Calculated properties

zirconium mononitride (ZrN) (Fm-3m), dissolved Ru, element-rich limits at μ_i = μ_i(pure element) or where a vacancy formation energy reaches zero, other compounds neglected
functional: PBEsol on r2SCAN geometries
remark: the same calculation in r2SCAN missed its lab check; this route is in doubt
equilibrium activation energy Q for diffusion via Zr vacancies in the Zr-rich limit, measured from its lowest-energy site: 6.42 eV
N-rich equilibrium activation enthalpy of diffusion via V_Zr, with its most stable site as the zero of energy: 2.60 eV